DFT results

[PET-OMat-S (machine-learned potential)] VCrRu2 (P4/mmm) (remark: doubtful: the cell and its end members may not have kept one structure): mixing energy relative to VRu and CrRu in the Pm-3m structure = -21.93 meV/atom